crystal & case & method & remark & result \\
\hline
the reaction Al(CH3CH(CH2)CH3)2(CH3CH(CH3)O)* → Al(CH3CH(CH2)CH3)(CH3CH(CH3)O)* + CH3CH(CH2)CH3* on Al-terminated Al3Ti(110) & - & harmonic transition-state theory on RPBE//rev-vdW-DF2 & no saddle, as the path falls straight to the products & log10 of the rate constant of the forward reaction in s⁻¹ at 200 °C 10.2; log10 of the rate constant of the forward reaction in s⁻¹ at 300 °C 10.5; log10 of the rate constant of the forward reaction in s⁻¹ at 400 °C 10.7; log10(k$_{rev}$/s⁻¹) at 300 °C, per site at unit coverages 6.5; log10 of the reactive sticking probability at 300 °C -6.1 \\
reaction Ru(EtCp)2* → Ru(EtCp)* + (EtCp)* on Ru(0001) precovered with 10.1 H per nm² & 1.59 nm² cell & harmonic transition-state theory on rev-vdW-DF2 & this method missed its lab check on clean surfaces' barriers; the search may have missed a lower arrangement of the layer; DFT didn't follow the whole path; may be too fast, as any rise to the separated fragments isn't counted & log10 of the rate constant of the forward reaction in s⁻¹ at 200 °C -1.7; log10 of the rate constant of the forward reaction in s⁻¹ at 300 °C 0.9; log10 of the rate constant of the forward reaction in s⁻¹ at 400 °C 2.7 \\
reaction cyclo[CH(Si)CHCHCHCH]* → (Cp)* + Si* on Si-terminated MnP-type RhSi(011) (axes b < a < c) & - & harmonic transition-state theory on optB88-vdW//rev-vdW-DF2 & the same calculation in rev-vdW-DF2 missed its lab check on barriers & log10 of the rate constant of the forward reaction in s⁻¹ at 200 °C 9.3; log10 of the rate constant of the forward reaction in s⁻¹ at 300 °C 10.1; log10 of the rate constant of the forward reaction in s⁻¹ at 400 °C 10.6; log10(k$_{rev}$/s⁻¹) at 300 °C, per site at unit coverages 8.0 \\
SiH$_2$Br$_2$* → SiH$_2$Br* + Br* on the Si-terminated Mo$_3$Si(110) surface & - & harmonic transition-state theory on r²SCAN+rVV10//rev-vdW-DF2 & the same calculation in rev-vdW-DF2 missed its lab check on barriers; it probably has a faster way to split & log10 of the rate constant of the forward reaction in s⁻¹ at 200 °C 10.3; log10 of the rate constant of the forward reaction in s⁻¹ at 300 °C 10.7; log10 of the rate constant of the forward reaction in s⁻¹ at 400 °C 10.9; log10(k$_{rev}$/s⁻¹) at 300 °C, per site at unit coverages 10.4; log10 of the reactive sticking probability at 300 °C 0.0 \\
the reaction CN* → C* + N* on Ir(111) & - & harmonic transition-state theory on r²SCAN+rVV10//rev-vdW-DF2 & the same calculation in rev-vdW-DF2 missed its lab check on barriers & log10 of the rate constant of the forward reaction in s⁻¹ at 200 °C -3.8; log10 of the rate constant of the forward reaction in s⁻¹ at 300 °C -1.0; log10 of the rate constant of the forward reaction in s⁻¹ at 400 °C 1.0; log10(k$_{rev}$/s⁻¹) at 300 °C, per site at unit coverages -5.3 \\
dissociation of adsorbed cyclo[C(CHC)CHCHCHCH] into cyclo[C(CC)CHCHCHCH]* and H* on Mo(110) & - & harmonic transition-state theory on rev-vdW-DF2 & this method missed its lab check on barriers & log10 of the rate constant of the forward reaction in s⁻¹ at 200 °C 6.1; log10 of the rate constant of the forward reaction in s⁻¹ at 300 °C 7.4; log10 of the rate constant of the forward reaction in s⁻¹ at 400 °C 8.3; log10(k$_{rev}$/s⁻¹) at 300 °C, per site at unit coverages 4.6 \\
reaction NH3* + Cl* → NH2* + HCl* on Mo/Si-terminated tetragonal MoSi2(110) & - & harmonic transition-state theory on RPBE//rev-vdW-DF2 & - & log₁₀(k$_1$/s⁻¹), forward step, per site with θ = 1 for each adsorbed reactant, T = 200 °C -4.4; log₁₀(k$_1$/s⁻¹), forward step, per site with θ = 1 for each adsorbed reactant, T = 300 °C -1.6; log₁₀(k$_1$/s⁻¹), forward step, per site with θ = 1 for each adsorbed reactant, T = 400 °C 0.3; log10(k$_{rev}$/s⁻¹) at 300 °C, per site at unit coverages 10.0 \\
reaction HCl* → Cl* + H* on Si-terminated CoSi2(111) precovered with 5.4 SiCl per nm² & 1.12 nm² cell & harmonic transition-state theory on rev-vdW-DF2 & this method missed its lab check on clean surfaces' barriers & log10 of the rate constant of the forward reaction in s⁻¹ at 200 °C 10.4; log10 of the rate constant of the forward reaction in s⁻¹ at 300 °C 10.7; log10 of the rate constant of the forward reaction in s⁻¹ at 400 °C 11.0; log10(k$_{rev}$/s⁻¹) at 300 °C, per site at unit coverages 6.7; base-10 logarithm of the reaction probability per incident gas molecule at 300 °C, if not blocked by the layer -1.0 \\
the reaction TiF2* + H* → TiF* + HF* on Si-terminated C49-TiSi2(021) (axes a < c < b) & - & harmonic transition-state theory on RPBE//rev-vdW-DF2 & the surface itself rearranges; the saddle is only one stage's, and another may be higher; DFT didn't follow the whole path & log₁₀(k$_1$/s⁻¹), forward step, per site with θ = 1 for each adsorbed reactant, T = 200 °C -3.0; log₁₀(k$_1$/s⁻¹), forward step, per site with θ = 1 for each adsorbed reactant, T = 300 °C -0.1; log₁₀(k$_1$/s⁻¹), forward step, per site with θ = 1 for each adsorbed reactant, T = 400 °C 2.0 \\
elementary step CHCHCCHCHC* + * → CCHCHC* + C$_2$H$_2$* on W(110) & - & harmonic transition-state theory on RPBE//rev-vdW-DF2 & - & log10 of the rate constant of the forward reaction in s⁻¹ at 200 °C 9.0; log10 of the rate constant of the forward reaction in s⁻¹ at 300 °C 9.7; log10 of the rate constant of the forward reaction in s⁻¹ at 400 °C 10.3; log10(k$_{rev}$/s⁻¹) at 300 °C, per site at unit coverages -1.6 \\
the reaction Mo((CH3)3CN)(N(CH3)2)2* → Mo(N(CH3)2)2* + (CH3)3CN* on Mo/N-terminated β-Mo2N(001) & - & harmonic transition-state theory on optB88-vdW//rev-vdW-DF2 & the same calculation in rev-vdW-DF2 missed its lab check on barriers; the program warned about an electronic state; the barrier may be too low, as DFT didn't follow the whole path & log10 of the rate constant of the forward reaction in s⁻¹ at 200 °C 2.8; log10 of the rate constant of the forward reaction in s⁻¹ at 300 °C 4.6; log10 of the rate constant of the forward reaction in s⁻¹ at 400 °C 5.9; log10(k$_{rev}$/s⁻¹) at 300 °C, per site at unit coverages 3.2 \\
reaction Ni(CH3CH(CH2)CH3)Cl* → NiCl* + CH3CH(CH2)CH3* on Al/Ni-terminated NiAl(110) & - & harmonic transition-state theory on optB88-vdW//rev-vdW-DF2 & the same calculation in rev-vdW-DF2 missed its lab check on barriers & log10 of the rate constant of the forward reaction in s⁻¹ at 200 °C 5.7; log10 of the rate constant of the forward reaction in s⁻¹ at 300 °C 6.9; log10 of the rate constant of the forward reaction in s⁻¹ at 400 °C 7.8; log10(k$_{rev}$/s⁻¹) at 300 °C, per site at unit coverages 10.9 \\